Simulation summary

gamma-InSe in R3m by r2SCAN+rVV10 => crystal density 5.47 g cm⁻³, energy above the convex hull of competing phases -42 meV atom⁻¹, cohesive energy of the solid 3.33 eV per atom [experimental value: density 5.53 g/cm³ (rhombohedral)]
monoclinic OsCa<sub>3</sub>O<sub>6</sub> in P2<sub>1</sub>/c by DFT (r2SCAN) => crystal density 5.30 g cm⁻³, energy above the convex hull of competing phases -56 meV atom⁻¹, cohesive energy of the solid 5.63 eV per atom
orthorhombic Al<sub>2</sub>O<sub>3</sub> in Pna2<sub>1</sub> by DFT (r2SCAN) => crystal density 3.77 g cm⁻³, energy above the convex hull of competing phases 24 meV atom⁻¹, cohesive energy of the solid 6.43 eV per atom [experimental value: density 3.72 g/cm³ (κ); Al2O3 (phase not stated): cohesive energy 728.32 kcal/mol (0 K)]
FeScSb2O6 in P1 by r2SCAN+U+rVV10 => crystal density 5.13 g cm⁻³, energy above the convex hull of competing phases 70 meV atom⁻¹